Calculated properties

compound; symmetry; system; method; remark; result
reaction of the In2O3 model cluster In(OH)2(H2O)-OIn(OH)2(H2O) with HF2⁻ and NH4⁺ in water that breaks the In–O bond; -; 3 further explicit waters, etchant at 1 mol/L, its parts already together, a path on which the metal first binds the new group; LC-ωPBE-D3(BJ)/SMD//B3LYP-D4; "this method missed its lab check; the change with temperature is unreliable; rough, as its top isn't a saddle; the metal has fewer neighbors than in many solids, so may react far more easily than its film; the metal may hold too few waters; ωB97M-V's barriers on metals are below measured ones; forms with a further bridge, which can be much lower, were left out"; log10 of the Eyring rate per bond in s⁻¹ (80 °C, 1 mol/L of preassociated etchant) 7.0
the aqueous reaction SiF2(SiH3)2 + H3PO4 → SiF2(SiH3)(OP(O)(OH)2) + SiH4; -; undissociated molecules at 1 mol/L in pure water, no explicit solvent; PBE0-D3(BJ)/SMD//B3LYP-D4; checked against only a few measurements; Gibbs energy of reaction at 25 °C -96.9 kJ/mol
monoclinic Ga2O3; -; tellurium substituting for oxygen (Te_O), on the O site with 4 Ga neighbours at a mean 2.01 Å, net spin 0 μB at charge +6 and 1 μB at charge +5, in a metastable form at charge +5; DFT-HSE06; "it has rearranged away from the named sites; the same atoms are lower as another defect; one charge is never the lowest (negative U); an unsure charge correction; one vibration describes it poorly; from an extrapolated curve; such values missed their lab check"; Huang Rhys factor (charge +5, from the geometry of charge +6) 46
2nd TS of Ge-O scission in GeO2 wet etching (etchant HCl, water solvent, cluster model GeCl2(OH)-OGeH3); -; "3 further explicit waters, etchant at 1 mol/L, its parts already together, associative path; at this point: H transfer"; ωB97M-V/SMD//B3LYP-D4; -; "Ge-O Wiberg bond order (bond to the leaving group) 0.53; intrinsic atomic orbital charge on the central Ge 1.28 e; intrinsic atomic orbital charge on the leaving O -0.83 e"
the reaction Ta((CH3)3CN)(N(CH3)2)2* → Ta(N(CH3)2)2* + (CH3)3CN* on N-terminated ε-TaN(10-11); -; -; RPBE//rev-vdW-DF2; this method puts whole depositions too far uphill; reaction energy (each species adsorbed separately) -0.13 eV
wurtzite Al0.67Sc0.33N with substitutional Si (8.33% of cations) and substitutional C (8.33% of anions); -; stress-free, one quasi-random Al28Sc16Si4C4N44 cell, single domain; DFT (LDA); not checked against measurements; "piezoelectric constant e33 3.11 C/m²; piezoelectric constant e31 -0.86 C/m²; piezoelectric constant e15 -0.23 C/m²; piezoelectric constant e31,f of a clamped film -3.06 C/m²"
amorphous In-Zn-O with In:Zn = 1:3; -; O atom (bonded to 1 In and 3 Zn at 1.96 to 2.13 Å), defect-free, quenched sample 1; HSE06 on r²SCAN geometries; "such values missed their lab check; a learned potential made the glass"; quadrupole coupling C_Q of ¹⁷O -3.68 MHz
hybrid organosilica glass (SiCOH) with CH2 substituted for one in four bridging oxygens (simulation cell Si32C16O48H32); -; reaction Si-C + H2O → Si-OH + H-C of one molecule with one Si-C bond, at one 1.86 Å bond picked as typical, with the attacked Si bonded to 3 O and 1 C, and the leaving C to 2 H and 2 Si at angles of 106°, 109° and 117° to the bond; r²SCAN on r²SCAN+rVV10 geometries; "not checked against measurements; the glass is a bond-switching model"; energy of the molecule beside the bond before it reacts (relative to the free gas and the empty glass) -0.28 eV
HfZrO4; Pc; titanium–hydrogen complex (Ti_Hf–H_i), polar orthorhombic phase, Hf and Zr in alternate (001) planes, charge +1, C1 symmetry, local vibrational mode: the highest of 2, mainly a stretch of O-H; DFT-r2SCAN; -; "anharmonic fundamental wavenumber (along this mode alone) 3453 cm-1; anharmonic first-overtone wavenumber 6728 cm-1; anharmonic fundamental wavenumber (with D in place of H) 2545 cm-1; anharmonic H/D wavenumber ratio 1.357; anharmonic change of the wavenumber (from the harmonic one) -4.7 %"
amorphous TiO2 with 4.1 OH per nm²; -; "reaction BuPO3H2* → BuPO3H2 at a full inhibitor layer of butylphosphonic acid (bound by BuPO3H2 + OH* → PC4H10O3* + H2O; 3.4 per nm²), 1.46 nm² cell"; transition-state theory on ωB97M-V//r²SCAN+rVV10; "r2SCAN+rVV10 missed its lab check on layers' densities and losses; from a constrained structure, not a true saddle; one patch of a glass that a learned potential made; the loss may only thin the layer; with estimated vibrations"; "log10 of the net rate per site in s⁻¹, ignoring competing reactions (150 °C) -12.1; log10 of the net rate per site in s⁻¹, ignoring competing reactions (250 °C) -5.8; log10 of the net rate per site in s⁻¹, ignoring competing reactions (350 °C) -1.5; log10 of the net rate per site in s⁻¹, ignoring competing reactions (450 °C) 1.6"
Si; -; boron–carbon complex (B_Si–C_i), charge 0, spin 1/2, about C2v symmetry, nucleus: C with 1 B at 1.47 Å and 2 Si at 1.87 Å, part of the defect and with the most spin; DFT-HSE06; -; "isotropic ¹³C hyperfine coupling a 58.6 MHz; axial ¹³C hyperfine coupling b (A∥ = a + 2b) 50.2 MHz; net spin on the atom (in its Voronoi cell) 0.560 electrons; net s spin on the atom (in its PAW sphere) 0.018 electrons; net p spin on the atom (in its PAW sphere) 0.282 electrons"
gaseous IrS; -; name: iridium monosulfide; PBE0-D3(BJ)//ωB97X-D3(BJ); not checked against measurements; "vertical ionization energy 8.74 eV; adiabatic ionization energy 8.74 eV; vertical electron affinity 1.90 eV; adiabatic electron affinity 1.93 eV; anion vertical detachment energy 1.94 eV"
single H2O inserted into amorphous In-Ga-Zn oxide (3:1:1 cation ratio) as an intact molecule or an OH pair; -; at a site beside a void where it rests at charge 0 as two hydroxyls, with O bonded to In at 2.20 Å, In at 2.21 Å, In at 2.42 Å, and O bonded to Ga at 1.88 Å, In at 2.16 Å; DFT-r2SCAN; "a learned potential made the glass; not checked against measurements, and a related check on crystals missed; one site in one model"; energy as two hydroxyls less that as the whole molecule -0.86 eV
Bi dissolved interstitially in a-SiCN:H with 39% H; -; charge +3, mean over cells' lowest sites; DFT-r2SCAN; "this method missed its lab check; the glass is a bond-switching model"; distance from Bi to its nearest atom 2.14 Å
β-Si3N4; P63/m; P on Si's site next to interstitial H, net spin 0 μB at charge +2 and 1 μB at charge +1, in a metastable form at charge +2; DD-r²SCAN; "a lower electronic state was found; it has rearranged away from the named sites; one charge is never the lowest (negative U); the pair isn't bound at some charges; from an extrapolated curve; such values missed their lab check"; relaxation energy (charge +1, from the geometry of charge +2) 2.69 eV
NH2 adsorbed on amorphous Al2O3 with 7.2 OH per nm²; -; coverage 0.90 per nm², intact; rev-vdW-DF2//r²SCAN+rVV10; "not checked against measurements; one small patch, and a learned potential made the glass; the surface is metastable, as it has a lower form"; adsorption energy (negative if bound) -1.06 eV
SiH3OCH(CH2N(CH3)2)(CH3) adsorbate on the Ni(111) slab; -; -; detailed balance with unit sticking on rev-vdW-DF2; this method missed its lab check on binding energies; "log10 of the desorption rate constant in s⁻¹ (200 °C) 8.3; log10 of the desorption rate constant in s⁻¹ (300 °C) 9.8; log10 of the desorption rate constant in s⁻¹ (400 °C) 10.7"
SiBr* → Br* + Si* on the Si-terminated (110) surface of Mo3Si; -; -; rev-vdW-DF2; "this method missed its lab check; the saddle is mainly another motion than the bond's breaking"; activation barrier from the adsorbed reactant 0.19 eV
additional aluminum atom in the amorphous GeO2 matrix; -; charge +1, mean over cells' lowest sites; DFT-r2SCAN; a learned potential made the glass; "Bader charge of Al 2.59 e; net spin moment 0 μB"
Ir(111), with a quarter layer of O in fcc hollows (2×2), after adsorbing 11.8 Cl per nm²; -; 1.02 nm² cell; r²SCAN+rVV10; "a rebuilt layer, which a real surface needn't reach; from a provisional projection; r2SCAN+rVV10's magnetism here may be an artefact"; "mean ICOHP of the intact back bonds to Ir, O before the modification (surface Ir bonded to 1 Cl of the added atoms) -1.50 eV; mean ICOHP of the intact back bonds to Ir, O after the modification (surface Ir bonded to 1 Cl of the added atoms) -1.62 eV"
a-InGaZnO (In:Ga:Zn = 1:1:4); -; "O atom (bonded to 1 In and 2 Zn; to 1 In and 3 Zn without the defect; 3.71 Å from the defect) at interstitial H (charge -1; as a hydroxyl; nearest metals Ga at 2.5 Å, In at 2.5 Å, In at 2.6 Å, In at 2.7 Å and Zn at 2.8 Å)"; DFT-r2SCAN; "such values missed their lab check; a learned potential made the glass; it may ionize in a larger cell; metals trap two of the electrons, and in HSE06 such forms are almost never as stable as charge +1; includes a lasting rearrangement of the glass"; "quadrupole coupling C_Q of ¹⁷O 3.00 MHz; field-gradient asymmetry η 0.37"
c-[C(CHCH)CHCHCHCH]* + O* → c-[C(CCH)CHCHCHCH]* + OH* on Mo(110); -; -; r²SCAN+rVV10//rev-vdW-DF2; not checked against measurements; reaction energy (each species adsorbed separately) 0.71 eV
amorphous In-Ga-Zn oxide (In:Ga:Zn = 1:3:2); -; "O atom (bonded to 3 Ga; 2.75 Å from the defect) at an O vacancy holding two H (charge +2; as one H on metal and a hydroxyl; the missing O was bonded to 2 Ga and 1 Zn; nearest metals Ga at 1.7 Å, Zn at 1.9 Å, Ga at 2.5 Å, Ga at 3.1 Å and In at 3.5 Å)"; DFT-r2SCAN; "not checked against measurements; a learned potential made the glass; without the cell's charged background, about 0.2 eV higher per unit of positive charge; with the core hole its sign may differ"; "initial-state O 1s binding-energy shift (relative to its element's mean in the defect-free film) 0.14 eV; initial-state O 1s binding-energy shift (relative to the same atom without the defect) -0.21 eV"
atomic N adsorbed on hydroxylated monoclinic ZrO2(-111), with 4.5 bridging OH per nm²; -; coverage 0.75 per nm²; ωB97M-V//r²SCAN+rVV10; not checked against measurements; "adsorption energy (negative if bound) -1.42 eV; adsorption energy (against half a free N2 molecule) 3.59 eV"
vitreous HfO2; -; reaction Hf-O + H2 → Hf-H + H-O of one molecule with one Hf-O bond, at one 2 Å bond picked as typical, with the attacked Hf bonded to 5 O, and the leaving O to 4 Hf at angles of 102°, 108° and 123° to the bond; PBE0-D3(BJ) on r²SCAN+rVV10 geometries; "barely checked against measurements; a learned potential made the glass; other bonds change too; probably about 0.2 eV too low, to judge by coupled cluster on molecules; the search is unsure in glasses with a metal; includes the molecule's move from another atom, where it may react more easily; the attacked bond doesn't fully break; a higher saddle may lie on the way"; activation barrier (from the molecule's lowest state beside the bond) 0.64 eV
Hf2Ge; I4/mcm; r2SCAN structure; DFT-PBEsol; -; "product ρλ of resistivity and mean free path (constant mean free path, along a) 29.5 ×10⁻¹⁶ Ω m²; product ρλ of resistivity and mean free path (constant mean free path, along c) 10.5 ×10⁻¹⁶ Ω m²; product ρλ of resistivity and mean free path (constant mean free path, from the conductivity's mean over directions) 18.4 ×10⁻¹⁶ Ω m²"
N on O's site in amorphous In-Zn oxide (In:Zn = 1:2); -; at an O site originally bonded to Zn at 1.88 Å, In at 2.03 Å, In at 2.05 Å, Fermi level at the conduction band minimum, against ½N2 and ½O2; HSE06 (relaxed in HSE06); "a learned potential made the glass; not checked against measurements, and a related check on crystals missed; one site in one model"; "formation energy (charge +1) 5.40 eV; formation energy (charge 0) 4.60 eV; formation energy (charge -1) 3.84 eV"
a 5-layer stack of WS2 in AbA BcB CbC BaB AbA stacking; -; sites lettered from the bottom, anions in capitals; r²SCAN+rVV10; not checked against measurements; "mean electrostatic potential at layer 5's atoms minus layer 4's (from the bottom) -7.5 mV; electron transfer upward from layer 4 to layer 5 0.05 ×10¹² cm⁻²"
SrTiO3 in the perovskite structure with 1 La and 1 Al substituting for Sr and Ti, respectively, per 4 f.u.; -; lowest arrangement found, (110) film at 0% biaxial strain, space group P1, pseudocubic axes a ≤ b, single domain at 0 K and fixed strain; r²SCAN+rVV10 with PBEsol's Born charges and ε∞; "this method missed its lab check; for one orientation of the dopants; the cell is polar, so this may be a frozen ferroelectric's response; its symmetry isn't settled; omits the quantum motion that keeps real SrTiO3 non-polar"; "permittivity between fields of ±1 MV/cm (normal to the film) 115; polarization induced by 1 MV/cm (normal to the film, in the stiffer sense) 8.80 μC/cm²; energy density stored at 1 MV/cm (normal to the film, in the stiffer sense) 3.75 J/cm³"
amorphous SiO2 with 4.1 Si-CH3 per nm²; -; "Zr atom (in a molecule with no bond to the surface; bonded to 3 N and 5 C) of intact adsorbed ZrCp(NMe2)3, coverage 0.69 per nm²"; r²SCAN on r²SCAN+rVV10 geometries; one small patch, and a learned potential made the glass; "Bader charge of Zr (ground state) 2.28 e; Bader charge of Zr (with the core hole, counting its charge) 2.15 e; adsorbate's gain of Bader electrons with the core hole (which overstates the charge transfer) 0.05"
substitutionally doped 2H-MoS2 (P63/mmc, P on S, site fraction 6.25%, N_P = 2.3×10²¹ cm⁻³); -; bulk layered crystal, periodic array of neutral dopants, at the undoped r2SCAN+rVV10 lattice; r²SCAN on r²SCAN+rVV10 geometries; the same calculation in HSE06 missed its lab check; change from spin-orbit coupling in the optical effective mass (undoped host with as many holes in rigid bands) 0.0 %
non-polar orthorhombic (Pbcn) Hf0.5Zr0.5O2 with Ti on 9.38% of the cation sites; -; stress-free, one quasi-random Zr15Hf14Ti3O64 cell; r²SCAN+rVV10; -; "effective coordination number of Ti 5.7; mean bond length of Ti 1.965 Å; effective coordination number of Hf 5.8; mean bond length of Hf 2.078 Å; effective coordination number of Zr 5.8; mean bond length of Zr 2.095 Å"